| Formula | System | Functional | Remark | Thickness-mode electromechanical coupling coefficient kt² [%] |
|---|---|---|---|---|
| yttrium-doped wurtzite Al₀.₇₅Sc₀.₂₅N (16.7% of cation sites) | (0001) film, -2% biaxial strain, one Al₂₈Sc₁₂Y₈N₄₈ SQS | r2SCAN+rVV10 | this method missed its lab check | 13.2 |
| wurtzite Al0.67Sc0.33N with Mg on 4.17% of the cation sites and Ti on 4.17% of the cation sites | stress-free, one quasi-random Al28Sc16Ti2Mg2N48 cell | hybrid DFT (HSE06) | the same calculation in r2SCAN+rVV10 missed its lab check | 24.4 |
| wurtzite Al₀.₇₅Sc₀.₂₅N doped with Hf (6.25% of cation sites), charge-compensated by cation vacancies (2.08% of cation sites) | (0001) film, +1% biaxial strain, one Al₃₂Sc₁₂Hf₃N₄₈ SQS | DFT-PBEsol | the same calculation in r2SCAN+rVV10 missed its lab check | 29.6 |
| wurtzite Al0.67Sc0.33N with La on 16.7% of the cation sites | (0001) film at +3% biaxial strain, one quasi-random Al24Sc16La8N48 cell | r2SCAN+rVV10 | this method missed its lab check | 20.2 |
| wurtzite ZnO with Be on 25% of the cation sites | (0001) film at -3% biaxial strain, one quasi-random Zn36Be12O48 cell | DFT-PBEsol | not checked against measurements; functionals disagree widely | 0.2 |
| Si/C co-substituted wurtzite AlN (8.33% of cation sites Si, 8.33% of anion sites C) | unstressed, disorder represented by a single Al₄₄Si₄C₄N₄₄ quasirandom cell | DFT (r2SCAN) | the same calculation in r2SCAN+rVV10 missed its lab check | 6.3 |
| wurtzite Al0.67Sc0.33N with Y on 16.7% of the cation sites | (0001) film at +3% biaxial strain, one quasi-random Al24Sc16Y8N48 cell | DFT (LDA) | the same calculation in r2SCAN+rVV10 missed its lab check | 31.9 |
| lanthanum-doped wurtzite Al₀.₇₅Sc₀.₂₅N (16.7% of cation sites) | unstressed, disorder represented by a single Al₂₈Sc₁₂La₈N₄₈ quasirandom cell | r2SCAN+rVV10 | this method missed its lab check | 11.5 |
| yttrium-doped wurtzite AlN (16.7% of cation sites) | (0001) film, +2% biaxial strain, one Al₄₀Y₈N₄₈ SQS | DFT (LDA) | the same calculation in r2SCAN+rVV10 missed its lab check | 17.4 |
| gadolinium-doped wurtzite GaN (16.7% of cation sites) | (0001) film, -3% biaxial strain, one Ga₄₀Gd₈N₄₈ SQS | DFT-PBEsol | not checked against measurements | 0.7 |
| wurtzite GaN with Zn on 16.7% of the cation sites and Zr on 16.7% of the cation sites | (0001) film at 0% biaxial strain, one quasi-random Ga32Zn8Zr8N48 cell | r2SCAN+rVV10 | not checked against measurements | 8.2 |
| gallium- and lutetium-codoped wurtzite AlN, with 12.5% and 12.5% of cation sites occupied, respectively | unstressed, disorder represented by a single Al₃₆Ga₆Lu₆N₄₈ quasirandom cell | DFT (LDA) | the same calculation in r2SCAN+rVV10 missed its lab check | 9.3 |
| calcium- and tin-codoped wurtzite GaN, with 25% and 25% of cation sites occupied, respectively | unstressed, disorder represented by a single Ga₂₄Ca₁₂Sn₁₂N₄₈ quasirandom cell | r2SCAN+rVV10 | not checked against measurements; the gap is narrow, which makes responses unsure | 6.1 |
| boron-doped wurtzite AlN (16.7% of cation sites) | (0001) film, +1% biaxial strain, one Al₄₀B₈N₄₈ SQS | DFT-PBEsol | the same calculation in r2SCAN+rVV10 missed its lab check | 7.7 |
| strontium-doped wurtzite ZnO (8.33% of cation sites) | unstressed, disorder represented by a single Zn₄₄Sr₄O₄₈ quasirandom cell | r2SCAN+rVV10 | not checked against measurements | 10.1 |
| boron-doped wurtzite AlN (4.17% of cation sites) | (0001) film, -2% biaxial strain, one Al₄₆B₂N₄₈ SQS | DFT (r2SCAN) | the same calculation in r2SCAN+rVV10 missed its lab check | 3.0 |
| wurtzite Al0.75Sc0.25N with Lu on 8.33% of the cation sites | stress-free, one quasi-random Al32Sc12Lu4N48 cell | DFT-PBEsol | the same calculation in r2SCAN+rVV10 missed its lab check | 21.0 |
| indium-doped wurtzite AlN (33.3% of cation sites) | (0001) film, +1% biaxial strain, one Al₃₂In₁₆N₄₈ SQS | DFT (r2SCAN) | the same calculation in r2SCAN+rVV10 missed its lab check | 6.5 |
| indium- and yttrium-codoped wurtzite AlN, with 4.17% and 4.17% of cation sites occupied, respectively | unstressed, disorder represented by a single Al₄₄In₂Y₂N₄₈ quasirandom cell | r2SCAN+rVV10 | this method missed its lab check | 7.4 |
| wurtzite AlN with Zn on 18.8% of the cation sites and compensating vacancies on 6.25% of the N sites | stress-free, one quasi-random Al39Zn9N45 cell | hybrid DFT (HSE06) | the same calculation in r2SCAN+rVV10 missed its lab check | 6.9 |
| wurtzite GaN with Gd on 8.33% of the cation sites | (0001) film at 0% biaxial strain, one quasi-random Ga44Gd4N48 cell | DFT-PBEsol | not checked against measurements | 3.0 |
| magnesium- and titanium-codoped wurtzite AlN, with 16.7% and 16.7% of cation sites occupied, respectively | (0001) film, 0% biaxial strain, one Al₃₂Mg₈Ti₈N₄₈ SQS | DFT (LDA) | the same calculation in r2SCAN+rVV10 missed its lab check | 14.4 |
| lutetium-doped wurtzite GaN (8.33% of cation sites) | (0001) film, +3% biaxial strain, one Ga₄₄Lu₄N₄₈ SQS | DFT (LDA) | not checked against measurements | 7.6 |
| wurtzite Al0.83Sc0.17N with In on 2.08% of the cation sites | stress-free, one quasi-random Al39Sc8InN48 cell | DFT (r2SCAN) | the same calculation in r2SCAN+rVV10 missed its lab check | 10.7 |